Relaxed structures from a DFT study of N on C's site next to Sn on C's site in C (Fd-3m)

They can include metastable forms, forms that only their symmetry keeps from distorting, and reference structures, such as a clean host or a free molecule. Many lattices were held, and may come from another functional. Learned potentials proposed many of the starting structures, and made any amorphous part.

A supercell with the defect (94 C, 1 N and 1 Sn atoms, charge -1), relaxed in r2SCAN:
96
Lattice="-7.1196 3.5598 3.5598 -7.1196 -5.3397 1.7799 0 1.7799 8.8994" pbc="T T T"
C -4.008 -2.231 1.331
C -2.235 -0.427 1.325
C -6.695 -4.904 2.217
C -4.948 -3.142 2.182
C -3.108 -1.302 2.202
C -4.892 0.471 2.2
C -1.339 0.452 2.23
C -7.559 -4.005 3.125
C -7.571 -0.433 3.115
C -4.006 -0.364 3.069
C -5.788 1.342 3.094
C -2.212 1.364 3.107
C -5.761 -2.223 3.153
C -10.236 -3.118 3.984
C -6.666 -3.124 4.028
C -8.46 -1.329 4.004
C -4.903 -1.117 4.015
C -6.71 0.49 3.992
C -3.097 0.5 3.989
C -8.469 2.233 4.004
C -4.909 2.215 3.986
C -11.123 -2.252 4.855
C -7.555 -2.215 4.894
C -9.357 -0.444 4.894
C -5.841 -0.351 4.884
C -2.167 -0.349 4.899
C -7.581 1.339 4.874
C -4.004 1.358 4.889
C -5.834 3.06 4.884
N -4.038 -1.553 4.954
C -10.266 -1.376 5.746
C -8.446 -3.097 5.784
C -6.659 -1.328 5.767
C -3.108 -1.101 5.805
C -8.453 0.459 5.768
C -4.913 0.5 5.798
C -1.299 0.493 5.785
C -6.712 2.209 5.78
C -3.114 2.229 5.786
C -11.318 -0.636 6.498
C -5.736 -2.256 6.632
C -9.254 1.449 6.575
C -7.54 -3.984 6.673
C -9.346 -2.222 6.676
C -7.558 -0.447 6.677
C -3.991 -0.344 6.733
C -5.799 1.352 6.681
C -2.211 1.354 6.683
C -7.569 3.117 6.684
C -12.095 -1.427 7.527
C -4.872 -1.329 7.542
C -6.641 -3.114 7.552
C -8.419 -1.374 7.584
C -6.677 0.443 7.564
C -3.116 0.493 7.602
C -4.905 2.224 7.576
C -8.441 2.255 7.555
C -6.7 3.976 7.562
Sn -10.473 0.454 7.801
C -7.534 -2.252 8.439
C -5.779 -0.452 8.441
C -11.124 -2.251 8.457
C -12.938 -0.518 8.477
C -7.562 1.328 8.46
C -4.002 1.351 8.478
C -5.789 3.102 8.464
C -9.162 -0.628 8.648
C -6.679 -1.34 9.327
C -4.897 0.44 9.346
C -6.678 2.215 9.349
C -8.445 -3.122 9.352
C -10.196 -1.417 9.418
C -12.081 0.23 9.405
C -8.407 0.422 9.403
C -3.113 2.22 9.365
C -5.818 -2.225 10.196
C -9.36 1.346 10.225
C -5.778 1.332 10.239
C -7.56 3.123 10.23
C -4 3.108 10.233
C -9.332 -2.27 10.276
C -11.14 -0.514 10.267
C -7.521 -0.44 10.278
C -8.444 -1.339 11.144
C -10.249 0.441 11.113
C -8.469 2.234 11.118
C -6.675 4.009 11.119
C -12.005 -1.371 11.15
C -6.65 0.445 11.16
C -12.891 -0.455 12.004
C -9.343 -0.439 12.007
C -11.122 1.336 12.001
C -9.35 3.126 12.018
C -7.569 4.889 12.008
C -12.02 0.441 12.886
C -10.241 2.224 12.901

A supercell with the defect (94 C, 1 N and 1 Sn atoms, charge -1), relaxed in HSE06:
96
Lattice="-7.1196 3.5598 3.5598 -7.1196 -5.3397 1.7799 0 1.7799 8.8994" pbc="T T T"
C -4.008 -2.23 1.331
C -2.235 -0.427 1.325
C -6.694 -4.903 2.217
C -4.948 -3.14 2.182
C -3.109 -1.301 2.201
C -4.892 0.471 2.2
C -1.338 0.452 2.23
C -7.558 -4.004 3.125
C -7.571 -0.433 3.115
C -4.006 -0.364 3.069
C -5.788 1.342 3.095
C -2.213 1.364 3.107
C -5.76 -2.22 3.154
C -10.236 -3.118 3.984
C -6.665 -3.124 4.028
C -8.46 -1.329 4.004
C -4.905 -1.119 4.011
C -6.709 0.49 3.991
C -3.098 0.498 3.99
C -8.469 2.233 4.004
C -4.909 2.216 3.987
C -11.123 -2.252 4.856
C -7.555 -2.215 4.894
N -4.033 -1.554 4.949
C -9.357 -0.444 4.895
C -5.84 -0.352 4.884
C -2.166 -0.349 4.899
C -7.581 1.339 4.873
C -4.005 1.358 4.889
C -5.834 3.059 4.883
C -10.265 -1.376 5.746
C -8.445 -3.097 5.784
C -6.658 -1.328 5.767
C -3.104 -1.103 5.807
C -8.451 0.458 5.767
C -4.911 0.498 5.797
C -1.298 0.494 5.785
C -6.712 2.209 5.78
C -3.114 2.228 5.786
C -11.32 -0.636 6.499
C -5.737 -2.256 6.633
C -9.252 1.45 6.573
C -7.54 -3.984 6.672
C -9.347 -2.222 6.677
C -7.559 -0.447 6.676
C -3.991 -0.345 6.731
C -5.799 1.351 6.68
C -2.212 1.354 6.683
C -7.57 3.116 6.683
C -12.096 -1.427 7.529
C -4.872 -1.33 7.542
C -6.641 -3.114 7.552
C -8.419 -1.374 7.583
C -6.677 0.443 7.564
C -3.116 0.493 7.601
C -4.905 2.223 7.576
C -8.44 2.256 7.556
C -6.701 3.976 7.562
Sn -10.472 0.454 7.8
C -7.535 -2.251 8.44
C -5.78 -0.452 8.441
C -11.125 -2.25 8.458
C -12.94 -0.52 8.476
C -7.563 1.328 8.459
C -4.003 1.351 8.477
C -5.789 3.102 8.464
C -9.163 -0.628 8.65
C -6.68 -1.339 9.327
C -4.898 0.44 9.345
C -6.678 2.216 9.349
C -8.445 -3.121 9.352
C -10.198 -1.417 9.419
C -12.083 0.228 9.407
C -8.407 0.424 9.403
C -3.114 2.22 9.365
C -5.819 -2.224 10.197
C -9.362 1.349 10.223
C -5.778 1.333 10.239
C -7.56 3.123 10.23
C -4 3.108 10.233
C -9.332 -2.27 10.276
C -11.139 -0.516 10.269
C -7.521 -0.44 10.278
C -8.444 -1.339 11.143
C -10.25 0.441 11.113
C -8.469 2.235 11.118
C -6.674 4.01 11.119
C -12.005 -1.371 11.151
C -6.65 0.446 11.16
C -12.891 -0.455 12.004
C -9.343 -0.439 12.007
C -11.123 1.336 12.001
C -9.351 3.127 12.018
C -7.569 4.889 12.009
C -12.02 0.441 12.886
C -10.241 2.225 12.901

A supercell with the defect (94 C, 1 N and 1 Sn atoms, charge -1), relaxed in PBEsol:
96
Lattice="-7.1196 3.5598 3.5598 -7.1196 -5.3397 1.7799 0 1.7799 8.8994" pbc="T T T"
C -4.008 -2.23 1.332
C -2.234 -0.427 1.324
C -6.694 -4.904 2.217
C -4.948 -3.14 2.182
C -3.11 -1.302 2.201
C -4.892 0.47 2.2
C -1.338 0.451 2.23
C -7.558 -4.005 3.125
C -7.571 -0.433 3.115
C -4.004 -0.367 3.07
C -5.787 1.342 3.094
C -2.212 1.363 3.107
C -5.76 -2.223 3.154
C -10.236 -3.119 3.984
C -6.665 -3.125 4.027
C -8.46 -1.33 4.004
C -4.906 -1.121 4.013
C -6.71 0.49 3.99
C -3.098 0.497 3.99
C -8.469 2.234 4.004
C -4.909 2.215 3.986
C -11.123 -2.253 4.854
C -7.555 -2.216 4.894
C -9.356 -0.444 4.894
C -5.842 -0.351 4.885
C -2.167 -0.351 4.897
C -7.581 1.34 4.873
C -4.004 1.357 4.889
C -5.835 3.059 4.883
N -4.048 -1.558 4.965
C -10.264 -1.377 5.745
C -8.445 -3.097 5.784
C -6.659 -1.327 5.767
C -3.105 -1.104 5.809
C -8.452 0.457 5.767
C -4.912 0.498 5.797
C -1.299 0.493 5.786
C -6.713 2.209 5.781
C -3.114 2.229 5.786
C -11.321 -0.64 6.495
C -5.738 -2.253 6.633
C -9.25 1.453 6.571
C -7.54 -3.984 6.672
C -9.346 -2.222 6.676
C -7.559 -0.447 6.676
C -3.992 -0.343 6.734
C -5.8 1.352 6.681
C -2.212 1.355 6.683
C -7.569 3.117 6.683
C -12.095 -1.426 7.529
C -4.872 -1.328 7.543
C -6.641 -3.114 7.552
C -8.419 -1.374 7.581
C -6.678 0.443 7.564
C -3.115 0.495 7.602
C -4.905 2.224 7.577
C -8.44 2.256 7.557
C -6.7 3.977 7.563
Sn -10.465 0.454 7.794
C -7.534 -2.252 8.439
C -5.78 -0.451 8.442
C -11.125 -2.248 8.458
C -12.938 -0.516 8.475
C -7.563 1.328 8.46
C -4.003 1.353 8.478
C -5.789 3.103 8.464
C -9.158 -0.631 8.651
C -6.68 -1.339 9.327
C -4.898 0.441 9.346
C -6.679 2.216 9.349
C -8.445 -3.121 9.351
C -10.198 -1.416 9.417
C -12.087 0.234 9.41
C -8.406 0.425 9.404
C -3.114 2.221 9.365
C -5.818 -2.225 10.196
C -9.36 1.346 10.224
C -5.778 1.332 10.239
C -7.56 3.123 10.23
C -3.999 3.108 10.233
C -9.331 -2.27 10.276
C -11.138 -0.512 10.266
C -7.52 -0.44 10.279
C -12.005 -1.37 11.15
C -8.443 -1.339 11.143
C -10.248 0.441 11.113
C -8.469 2.235 11.118
C -6.674 4.009 11.118
C -6.649 0.445 11.161
C -12.891 -0.455 12.004
C -9.342 -0.439 12.007
C -11.122 1.336 12.001
C -9.35 3.126 12.018
C -7.568 4.888 12.008
C -12.019 0.441 12.886
C -10.241 2.224 12.901

A supercell with the defect (94 C, 1 N and 1 Sn atoms, charge -1), relaxed in RPBE:
96
Lattice="-7.1196 3.5598 3.5598 -7.1196 -5.3397 1.7799 0 1.7799 8.8994" pbc="T T T"
C -4.008 -2.23 1.332
C -2.234 -0.427 1.324
C -6.694 -4.904 2.217
C -4.948 -3.14 2.182
C -3.109 -1.302 2.202
C -4.892 0.47 2.2
C -1.338 0.451 2.23
C -7.558 -4.005 3.125
C -7.571 -0.433 3.114
C -4.004 -0.367 3.07
C -5.788 1.342 3.094
C -2.212 1.363 3.106
C -5.759 -2.223 3.154
C -10.235 -3.119 3.983
C -6.665 -3.124 4.027
C -8.46 -1.329 4.004
C -4.907 -1.12 4.012
C -6.711 0.49 3.99
C -3.097 0.497 3.99
C -8.469 2.234 4.004
C -4.908 2.215 3.986
C -11.123 -2.253 4.854
C -7.555 -2.215 4.894
C -9.356 -0.444 4.894
C -5.843 -0.351 4.885
C -2.167 -0.351 4.897
C -7.582 1.34 4.873
C -4.004 1.357 4.889
C -5.835 3.059 4.883
N -4.051 -1.557 4.968
C -10.263 -1.377 5.744
C -8.445 -3.097 5.784
C -6.659 -1.327 5.767
C -3.104 -1.103 5.81
C -8.452 0.457 5.768
C -4.912 0.499 5.798
C -1.299 0.493 5.785
C -6.713 2.209 5.781
C -3.114 2.229 5.786
C -11.32 -0.64 6.494
C -5.737 -2.254 6.633
C -9.251 1.451 6.572
C -7.54 -3.984 6.672
C -9.346 -2.222 6.675
C -7.559 -0.447 6.676
C -3.992 -0.343 6.735
C -5.8 1.352 6.681
C -2.212 1.355 6.683
C -7.569 3.117 6.683
C -12.095 -1.426 7.528
C -4.873 -1.328 7.543
C -6.64 -3.114 7.552
C -8.418 -1.374 7.581
C -6.678 0.443 7.564
C -3.115 0.495 7.603
C -4.905 2.224 7.577
C -8.441 2.255 7.557
C -6.7 3.977 7.562
Sn -10.47 0.453 7.798
C -7.534 -2.252 8.439
C -5.78 -0.451 8.442
C -11.124 -2.249 8.457
C -12.938 -0.517 8.475
C -7.563 1.328 8.46
C -4.003 1.353 8.479
C -5.789 3.103 8.464
C -9.157 -0.631 8.65
C -6.679 -1.339 9.327
C -4.898 0.441 9.346
C -6.679 2.216 9.349
C -8.445 -3.121 9.351
C -10.198 -1.416 9.417
C -12.085 0.233 9.409
C -8.406 0.425 9.403
C -3.114 2.221 9.365
C -5.818 -2.225 10.196
C -9.36 1.346 10.223
C -5.778 1.332 10.239
C -7.56 3.123 10.23
C -3.999 3.108 10.233
C -9.331 -2.27 10.276
C -11.138 -0.512 10.267
C -7.52 -0.44 10.278
C -12.005 -1.37 11.15
C -8.443 -1.339 11.143
C -10.248 0.441 11.112
C -8.469 2.234 11.117
C -6.674 4.009 11.118
C -6.649 0.445 11.16
C -12.891 -0.455 12.004
C -9.342 -0.439 12.007
C -11.122 1.336 12.001
C -9.35 3.126 12.018
C -7.568 4.888 12.008
C -12.019 0.441 12.886
C -10.241 2.224 12.901
